Calculated properties

- monoclinic HfO2, C interstitial defect (C_i), charge +1, spin 1/2, about C1 symmetry, nucleus: Hf with 7 O at 2.03 to 2.22 Å, 3.0 Å from the atom with the most spin: DD-PBE0 on HSE06 geometries (remark: the isotropic part lacks core polarization) isotropic ¹⁷⁷Hf hyperfine coupling a 34.2 MHz, axial ¹⁷⁷Hf hyperfine coupling b (A∥ = a + 2b) 2.11 MHz